initially bare Rh(100), after adsorbing 10.5 O per nm², removal of one surface atom as Rh(g), 1.15 nm² cell
functional: RPBE//r2SCAN+rVV10
remark: not checked against measurements; a rebuilt layer, which a real surface needn't reach; an upper bound; r2SCAN+rVV10's magnetism here may be an artefact
removal energy (at the easiest site found, with any ligands taken from the surface): 6.04 eV

AlN(10-10), with one OH on each top Al and one H on each top N, after adsorbing 1.1 HF per nm², removal of one surface atom as NH3(g), surface unit cell of 0.93 nm²
functional: RPBE//r2SCAN+rVV10
remark: not checked against measurements; a rebuilt layer, which a real surface needn't reach; an upper bound; the starting surface has a lower form
removal energy (at the easiest site found, with any ligands taken from the surface): 0.20 eV

In₂O₃(111) (bixbyite phase, hydroxylated, 3.4 μ-OH/nm²) + 0.6 adsorbed HF/nm², removal of one surface atom as H2O(g), surface unit cell of 1.78 nm²
functional: HSE06//r2SCAN+rVV10
remark: not checked against measurements; an upper bound
removal energy (at the easiest site found, with any ligands taken from the surface): 1.21 eV

initially clean (10-10) surface of GaN after 2.0 N per nm² have each been replaced by 3 Cl, removal of one surface atom as GaCl3(g), surface unit cell of 0.99 nm²
functional: RPBE//r2SCAN+rVV10
remark: not checked against measurements; an upper bound
removal energy (at the easiest site found, with any ligands taken from the surface): 3.08 eV

Mo(110) with 3.6 × 10¹⁴ F atoms/cm² adsorbed onto its 0.5 ML (2×1) phase of threefold-hollow O, removal of one surface atom as MoO2F2(g), surface unit cell of 1.12 nm²
functional: RPBE//r2SCAN+rVV10
remark: not checked against measurements; an upper bound
removal energy (at the easiest site found, with any ligands taken from the surface): 4.52 eV

initially bare Pt(110), after adsorbing 6.9 Cl per nm², removal of one surface atom as PtCl(g), 0.87 nm² cell
functional: r2SCAN+rVV10
remark: not checked against measurements; an upper bound; its electronic state is in doubt
removal energy (at the easiest site found, with any ligands taken from the surface): 5.50 eV

rearranged NH₂/NH-terminated amorphous Si₃N₄ after adsorption of 6.9 HCl/nm², removal of one surface atom as SiCl4(g), surface unit cell of 1.16 nm²
functional: r2SCAN+rVV10
remark: not checked against measurements; a rebuilt layer, which a real surface needn't reach; an upper bound; one patch of a glass that a learned potential made
removal energy (at the easiest site found, with any ligands taken from the surface): 4.22 eV

Br-covered Cu(100) at a coverage of 11.8 Br atoms/nm², starting from the clean surface, removal of one surface atom as CuBr2(g), surface unit cell of 1.01 nm²
functional: r2SCAN+rVV10
remark: not checked against measurements; a rebuilt layer, which a real surface needn't reach; an upper bound
removal energy (at the easiest site found, with any ligands taken from the surface): 1.98 eV

originally adsorbate-free amorphous Al₂O₃ following an uptake of 14.4 HCl per nm², removal of one surface atom as AlCl3(g), surface unit cell of 1.11 nm²
functional: RPBE//r2SCAN+rVV10
remark: not checked against measurements; a rebuilt layer, which a real surface needn't reach; an upper bound; one patch of a glass that a learned potential made
removal energy (at the easiest site found, with any ligands taken from the surface): 0.60 eV

I-covered RuAl(110) at a coverage of 8.0 I atoms/nm², starting from the clean surface, removal of one surface atom as Ru(g), surface unit cell of 1.00 nm²
functional: rev-vdW-DF2//r2SCAN+rVV10
remark: not checked against measurements; an upper bound; r2SCAN+rVV10's magnetism here may be an artefact
removal energy (at the easiest site found, with any ligands taken from the surface): 7.59 eV

H-terminated Si(110) (one H per top Si atom) with 1.6 H per nm² additionally adsorbed, removal of one surface atom as SiH2(g), surface unit cell of 1.25 nm²
functional: HSE06//r2SCAN+rVV10
remark: not checked against measurements; a rebuilt layer, which a real surface needn't reach; an upper bound
removal energy (at the easiest site found, with any ligands taken from the surface): 3.47 eV

initially bare Ge(100), with buckled dimers (p(2×2)), after adsorbing 3.1 Cl per nm², removal of one surface atom as GeCl(g), 1.28 nm² cell
functional: RPBE//r2SCAN+rVV10
remark: not checked against measurements; an upper bound
removal energy (at the easiest site found, with any ligands taken from the surface): 3.27 eV